Q: What does PET-OMat-S (machine-learned potential) give for beryllium oxide in P4_2/mnm, No. 136 ((110)-plane biaxial strain: -2%)?
A: The energy relative to the unstrained cell is 8.639 meV/atom and the mean in-plane stress, positive in tension is -9.800 GPa.